Computed values

1. α-cristobalite SiO$_{2}$(101) surface with 4.9 single silanol groups per nm², band of the Si-O stretch of O bonded to Hf and Si (mixed with the Hf-O stretch of O bonded to Hf and Si; one mode per cell) at the reacting site before the step Hf-O-H* + TiCl4 → Hf-O-TiCl3* + HCl (earlier: HfCl4 binds at O-H and loses Cl as HCl, then H2O replaces the grafted group's Cl with OH, releasing HCl (three times)), cell area 1.6 nm²: r²SCAN+rVV10 mean length of the stretching bonds 1.608 Å, Cartesian force constant between the bond's two atoms (along the bond) 26.6 eV/Å², share of the named motion in the band 48 %